compound & symmetry & system & method & remark & substitution energy E_sub [eV] \\
\hline
ZrNbW₄ & F4̄3m, no. 216 & tantalum on the zirconium site, site fraction 1/4 & PBEsol & - & 0.75 \\
SrMgInAl₂ & Imm2, no. 44 & calcium on the strontium site, site fraction 1/9 & HSE06 & doubtful: it includes the strain energy of another functional's geometry & 0.25 \\
ZrWC₂ & P3, no. 143 & vanadium on the zirconium site (6-fold site), site fraction 1/9 & r2SCAN & - & 0.64 \\
hexagonal BaFeO₃ & - & ruthenium on the iron site (site 2 of 2), site fraction 1/6 & HSE06 & doubtful: it includes the strain energy of another functional's geometry & -0.20 \\
PtIn2 & Fm-3m & Al substituting for Pt, 1 in 8 & r2SCAN & doubtful & 1.98 \\
Ag₆InSn & P6̄m2, no. 187 & antimony on the tin site, site fraction 1/6 & r²SCAN+SOC & doubtful: it includes the strain energy of another functional's geometry & 0.18 \\
Ga3AlSb4 & P-4m2 & Zn substituting for Ga (site 1 of 2), 1 in 12 & PBEsol & - & 0.40 \\
Zn₂AlTe₄ & P4̄2m, no. 111 & nickel on the zinc site, site fraction 1/8 & r²SCAN+rVV10 & - & 0.94 \\
Ag₃Cu & P6̄m2, no. 187 & zinc on the copper site, site fraction 1/9 & PBEsol & - & -0.46 \\
Li₂CoSnS₄ & Pc, no. 7 & zinc on the lithium site (site 2 of 2), site fraction 1/8 & PET-OMat-S (machine-learned potential) & - & 0.85 \\
RhIn₂ & P4/mmm, no. 123 & palladium on the rhodium site, site fraction 1/8 & HSE06 & doubtful: it includes the strain energy of another functional's geometry & 0.17 \\
La₂Cu₄Ga₃Sn & C222, no. 21 & silicon on the gallium site (5-fold site), site fraction 1/9 & PET-OMAD-S (machine-learned potential) & - & -0.62 \\
BaIrF₆ & R3̄m, no. 166 & potassium on the barium site, site fraction 1/8 & PBEsol & - & 4.08 \\
TlPbBr3 & Cmcm & Se substituting for Br (2-fold site), 1 in 18 & r2SCAN & - & 2.27 \\
HfZrSbAs & P6₃mc, no. 186 & tantalum on the zirconium site, site fraction 1/8 & mBEEF & doubtful: it includes the strain energy of another functional's geometry & 2.14 \\
Ag₅Cu & P3̄m1, no. 164 & lithium on the copper site, site fraction 1/4 & MACE-MPA-0 (machine-learned potential) & - & -0.81 \\
Zr₃Ag₃S₈ & R3̄m, no. 166 & indium on the silver site (6-fold site), site fraction 1/6 & TM & doubtful: it includes the strain energy of another functional's geometry & -2.40 \\
ordered Sr₀.₅Ca₀.₅Si₂ & I4̄m2, no. 119 & zirconium on the calcium site, site fraction 1/5 & PBEsol & - & 0.56 \\
HfSn₃S₈ & Pm, no. 6 & niobium on the tin site (site 2 of 3), site fraction 1/6 & HSE06+D3(BJ) & doubtful: it includes the strain energy of another functional's geometry & -1.62 \\
ScAg₂In₄ & P4/mmm, no. 123 & cadmium on the indium site, site fraction 1/16 & LDA & doubtful: it includes the strain energy of another functional's geometry & 0.08 \\
Bi3InS6 & Cmc21 & P substituting for S (site 1 of 4), 1 in 24 & PBEsol & - & 1.99 \\
ordered Zr₀.₅Ti₀.₅Au₃ & C2/m, no. 12 & hafnium on the zirconium site, site fraction 1/4 & HSE06 & - & 0.13 \\
CdZn3S3Te & Cm & Bi substituting for S (site 3 of 3), 1 in 12 & PBEsol & - & 2.55 \\
CoNi₃Cu₄ & P4̄m2, no. 115 & manganese on the cobalt site, site fraction 1/4 & PET-OMat-S (machine-learned potential) & - & -0.60 \\
La₃CSb & P6₃/mmc, no. 194 & bismuth on the antimony site, site fraction 1/6 & r2SCAN & - & 0.37 \\
Y2Sc2CSb2 & I4/mmm & Bi substituting for Sb, 1 in 10 & PBEsol & - & 0.57 \\
Ba₂IrZnO₆ & Fm3̄m, no. 225 & chlorine on the oxygen site, site fraction 1/18 & HSE06 & not the ground state; doubtful: it includes the strain energy of another functional's geometry & 1.88 \\
TiTa4NbC6 & Pmm2 & Sn substituting for Nb, 1 in 4 & r2SCAN & - & 5.64 \\
ilmenite CdSnO3 & R-3 & Er substituting for Sn, 1 in 8 & PET-OMat-S (machine-learned potential) & - & -3.35 \\
MgAu7Al2 & Fmmm & Ag substituting for Au (11-fold site), 1 in 21 & PET-OMat-S (machine-learned potential) & - & 0.37 \\
beta-Cr₂N & - & indium on the chromium site, site fraction 1/18 & optB88-vdW & doubtful: it includes the strain energy of another functional's geometry & 2.93 \\
Zr₃V₂C₅ & R3̄m, no. 166 & hafnium on the zirconium site (site 2 of 2), site fraction 1/12 & r²SCAN+SOC & doubtful: it includes the strain energy of another functional's geometry & -0.34 \\